Computed values

formula	space group	functional	shear modulus [GPa]	Young's modulus [GPa]	expt.
triclinic copper vanadium oxide Cu3VO4	P-1, no. 2	r²SCAN+U	38	103	-
tetragonal uranium zirconium carbide UZr3C4	I4/mmm, no. 139	r²SCAN	143	355	-
rhombohedral lithium magnesium vanadium oxide LiMg3V3O7	R3, no. 146	r²SCAN	122	296	-
orthorhombic strontium yttrium oxide Sr5Y2O8	Cmcm, no. 63	r²SCAN+rVV10	51	131	-
orthorhombic LiSbS2	Pnma, no. 62	r²SCAN	16	42	-
triclinic nickel osmium oxide Ni37Os2O40	P-1, no. 2	r²SCAN+U	96	250	-
cubic yttrium magnesium selenide Y2MgSe4	Fd-3m, no. 227	r²SCAN	21	57	-
B33 NiTi	Cmcm, no. 63	r²SCAN	44	123	NiTi (austenite, Pm-3m): Young's modulus 83 GPa (approximate); NiTi (phase not stated): shear modulus 27 GPa (parent (austenite) phase)
tetragonal magnesium tungsten nitride Mg3WN4	I-42m, no. 121	r²SCAN+rVV10	67	172	-
hexagonal calcium iridium silicide Ca2IrSi3	P6/mmm, no. 191	r²SCAN	49	121	-
Sr3Mn2TiO9	P-3m1	r²SCAN	127	311	-
tetragonal copper zinc gallium telluride CuZn2GaTe4	I-4, no. 82	r²SCAN	27	68	-
triclinic SnTi3Pb2SrBa5O18	P1, no. 1	r²SCAN	53	139	-
trigonal Th2CsAs2P	P-3m1, no. 164	r²SCAN+rVV10	28	71	-
tetragonal barium vanadium selenide Ba3VSe5	I4/mcm, no. 140	r²SCAN+rVV10	16	42	-
tetragonal rubidium platinum gallium germanide RbPtGa4Ge2	P4/mmm, no. 123	r²SCAN+rVV10	15	43	-
triclinic titanium nitride Ti4N5	P-1, no. 2	r²SCAN	161	395	-
MnFe3As4	Pm	r²SCAN	70	161	-
hexagonal La2CuGa3 intermetallic	P6/mmm, no. 191	r²SCAN	39	100	-
orthorhombic vanadium boride V5B6	Cmmm, no. 65	r²SCAN	249	582	-
monoclinic HgSr23Si8O40	P2, no. 3	r²SCAN	47	111	-
cubic GeSe2	Fd-3m, no. 227	r²SCAN+rVV10	24	63	GeSe2 (amorphous): shear modulus 11 GPa, Young's modulus 27.5 GPa
rhombohedral chromium cobalt arsenide CrCo7As24	R-3, no. 148	r²SCAN	89	213	-
double perovskite La2LiSbO6	-	r²SCAN	58	144	-